Simulation summary

## 4H-CSi, vanadium dopant on a C site, 4H structure, k-site C replaced by V, charge-neutral, spin state 2S = 3, relaxed to an off-site interstitial-plus-vacancy-type configuration, average over all directions
r²SCAN + T-matrix and Boltzmann transport results
remark: this method missed its lab check; leaves out scattering by the defect's spin or reorientation
threshold defect concentration (lowering the lattice thermal conductivity at 300 K by 10%): 2.8e+18 cm⁻³
threshold defect concentration (lowering the lattice thermal conductivity at 300 K by 50%): 5e+19 cm⁻³